compound, symmetry, functional, enthalpy of formation [eV/atom]
Rb2La2TiS6, C2/m, r2SCAN+rVV10, -1.93
Zr2Fe2Co15, R-3m, DFT-r2SCAN, -0.09
Ag₂SeCl, "P2₁/c, monoclinic", DFT-r2SCAN, -0.36
TaPd₆Cu₅, "Cmmm, orthorhombic", DFT-r2SCAN, -0.24